- defect stannite ZnIn2Se4 (I-42m), (101) surface, 10.5 Å film: GGA-PBE average distance from each atom to its closest neighbor 2.503 angstrom, extent of the slab's atomic coordinates along the surface normal 9.387 angstrom, minimum nearest-neighbour distance 2.415 angstrom
- tungsten hemiboride (W₂B) (I4/mcm, tetragonal), neutral Nᵢ center, 24-atom supercell, B-rich conditions: SevenNet-l3i5 (machine-learned potential) formation enthalpy 1.7 eV
- In2 N3 Sc1 (Cmc2₁, orthorhombic), neutral Vac_In center (site 1 of 2), vs. pure elements, 24 atoms/cell: PET-OMat-S (machine-learned potential) formation enthalpy 6.2 eV
- Hf1 N4 Nb1 Ti2 (P3m1, trigonal), Zr_Ti center (site 1 of 2), sublattice concentration 1/8: GGA-PBE D(E) averaged from about 0.4 eV below to about 0.4 eV above EF 0.396 states/eV per atom
- tohdite (HAl₅O₈), Sn_Al center (site 2 of 3), sublattice concentration 1/10: AM05 (remark: doubtful) total magnetic moment per cell 0.125 Bohr magnetons, maximum local spin moment 0.047 Bohr magnetons
- elemental selenium (Se) (P3₁21, trigonal), Si_Se center, sublattice concentration 1/27: PBE+D3(BJ) calculated occupied-unoccupied gap 0.000 eV
- (100)-oriented Si1 Sn1 surface (Imm2, orthorhombic), 6.3 Å film with H-terminated surfaces: LDA calculated VBM–CBM gap 1.4 eV
- (112̄0)-oriented Al1 B1 N1 P1 surface (P3m1, trigonal), slab thickness = 6.3 Å: HSE06@PBE calculated VBM–CBM gap 2.7 eV
- (100)-oriented Ge1 O4 Si1 surface (Cmmm, orthorhombic), slab thickness = 15.3 Å: WC (remark: doubtful: it includes the strain energy of another functional's geometry) surface energy γ 1.4 J/m2
- AlGaH6 (Imma): PBE+D3 reciprocal of the direction-averaged inverse hole effective mass 0.539 m0, isotropic shear modulus μ (Hill approximation) 30.85 GPa, Young's modulus E in the Hill approximation 70.51 GPa, max. Γ phonon freq. (computed cell) 1854 cm-1, enthalpy of mixing ΔH_mix from the Fd3̄m end members AlH₃ and GaH₃ 13.64 meV per atom
- vacancy-ordered double perovskite Cs2SnBr6 (Fm-3m), neutral Br vacancy, 36-atom cell, from the pure elements: GGA-PBE (remark: doubtful: it includes the strain energy of another functional's geometry) formation enthalpy 1.2 eV
- Ag1 Na1 Te1 (P4/nmm, tetragonal), neutral Teᵢ center, 24-site supercell: GGA-PBE maximum displacement of a host atom from its unrelaxed position 0.906 angstrom
- (110)-oriented B2 rhodium aluminide surface, slab thickness = 10.6 Å: optB88-vdW (remark: doubtful: it includes the strain energy of another functional's geometry) surface energy γ 1.9 J/m2
- CsRbCd2Br6 (Fm-3m): WC me* 0.14 m0
- C1 Nb2 O1 (P6̄m2, hexagonal): GGA-PBEsol calculated VBM–CBM gap 0.0 eV
- Al4 Ga1 (C2/m, monoclinic): GGA-PBEsol V/N 16 Å³/atom
- silver indium ditelluride (AgInTe₂) (R3m, rhombohedral), (112̄0) face, slab thickness = 6.6 Å: PW91 ionization potential 4.7 eV
- CuPt-ordered InGaP₂ (R3m, rhombohedral), neutral Ga_In center, vs. pure elements, 28 atoms/cell: GGA-PBE formation enthalpy -0.5 eV
- ZrPt (Cmcm), (001) surface, 12.8 Å film: GGA-PBEsol surface energy γ 2.1 J/m2
- N3 Nb1 Ta2 (P6̄, hexagonal), O_N center, sublattice concentration 1/18: GGA-PBE lattice constant a 5.235 angstrom, lattice parameter c 2.927 angstrom, ⟨d⟩ from the doped site to its 5 NNs 2.189 angstrom, volumetric strain based on volume per atom 0.196 %
- Al4 As1 P2 Sb1 (P4̄2m, tetragonal), neutral Vac_Al center, vs. pure elements, 32 atoms/cell: PET-OMat-S (machine-learned potential) formation enthalpy 3.3 eV
- (001)-oriented Bi4 Ga1 In3 surface (I4̄2m, tetragonal), slab thickness = 14.7 Å: r²SCAN+D3(BJ) (remark: doubtful: it includes the strain energy of another functional's geometry) surface energy γ 0.3 J/m2
- defect chalcopyrite mercury selenogallate (I4̄, tetragonal), neutral Hg_Ga center (site 1 of 2), vs. pure elements, 35 atoms/cell: r²SCAN+D4 (remark: doubtful: it includes the strain energy of another functional's geometry) formation enthalpy 2.3 eV
- Pt1 S3 Se1 Ta1, 2D sheet: GGA-PBEsol (remark: doubtful) vacuum work function 5.0 eV